DFT (PBEsol) predicts that the band of the C-H stretch of CH2 bonded to C and N (the lower in wavenumber of 2 such; 5 modes per cell) at the reacting site after the step N-H* + Hf(NEtMe)4 → N-Hf(NEtMe)3* + HNEtMe on (101) surface of α-cristobalite SiO₂ with 4.9 NH₂ groups per nm² (simulation cell of 1.6 nm²) (remark: not checked against measurements; one of several forms of this termination; the product may have lower forms) has an infrared intensity (per cell, field normal to the surface) of 61 km/mol.
r2SCAN meta-GGA gives an interstitial N₂ molecule in a-InGaZnO of composition In:Ga:Zn = 2:3:1 (net charge 0, intact N₂ molecule, not metal-bound at either N) (remark: a learned potential made the glass) a N-N bond length of 1.092 Å, a highest harmonic wavenumber of the defect's atoms, with the host held of 2416 cm-1 and a mean Bader charge of that N of -0.03 e.
r2SCAN+rVV10 + spin-orbit coupling predicts that In on B's site beside an adatom of H in free-standing monolayer h-BN (remark: the conduction band edge is a weakly bound state; such values missed their lab check) has a transition level below conduction band (+1/0) of 5.72 eV and a transition level below conduction band (0/-1) of 2.75 eV.
harmonic transition-state theory on r2SCAN+rVV10//rev-vdW-DF2 predicts that the dissociation of adsorbed COOH into adsorbed CO₂ and H on Ru(0001) (remark: the same calculation in rev-vdW-DF2 missed its lab check on barriers) has a log10 of the forward rate constant in s⁻¹ (200 °C) of 4.5, a log10 of the forward rate constant in s⁻¹ (300 °C) of 6.0, a log10 of the forward rate constant in s⁻¹ (400 °C) of 7.0 and a log10 of the backward rate constant in s⁻¹ (300 °C, per site at unit coverages) of 2.8.
HSE06 + transition-state theory with a kT/h prefactor predicts that a Si dangling bond backed by two C and one N near the nitrided SiO2/4H-SiC(11-20) interface (0.6 Å into the 4H-SiC from interface 1, total charge 0, reaction: Si-H + HF → Si-F + H2) (remark: one path at one site in one model; an end point may not be fully relaxed; not checked against measurements) has a log10 of the zero-point-corrected forward rate per second (at 125 °C) of -1.6 and a log10 of the zero-point-corrected forward rate per second (at 400 °C) of 4.5.
r2SCAN+rVV10 predicts that the etch step (*N)Si(OH)3 + HF(g) → *NH + SiF(OH)3(g) (HF breaking the last Si-N back bond; once the site has reacted with 2 H2O) on β-Si3N4(0001) with 6.0 NH2 and 6.0 NH per nm² (1.50 nm² cell) (remark: not checked against measurements) has an adsorption energy before reaction (negative if bound) of -0.96 eV, a reaction energy (from the separated reactants to the separated products) of -0.55 eV, a reaction energy (from the separated reactants to the adsorbed products, before desorption) of -1.81 eV and a desorption energy of the gaseous product of 1.26 eV.
r2SCAN+rVV10 gives a polar tetragonal (P4mm) KNbO₃(001) slab between the (001) faces of two short-circuited iridium electrodes (17 cation planes thick, ending in NbO2, fcc Ir strained to fit the film, abrupt single-domain model, at the interface that the polarization points away from) (remark: not checked against measurements) a distance from the film's outermost cations to the electrode's first plane of 2.08 Å, a buckling of the electrode's first plane of 0.00 Å, a Bader charge of the nearer half of the electrode of 0.13 e/nm², a mean Bader charge of the film's outermost O of -1.13 e and a greatest height of the film's O beyond its outermost cations of -0.01 Å.
r2SCAN meta-GGA predicts that a free-standing 0.52 nm thick (100) film of TaAs [I41md] (3 atomic layers) has a relaxed interlayer spacing (layers 1 and 2 from the top) of 1.752 Å and a relaxed interlayer spacing (layers 2 and 3 from the top) of 1.752 Å.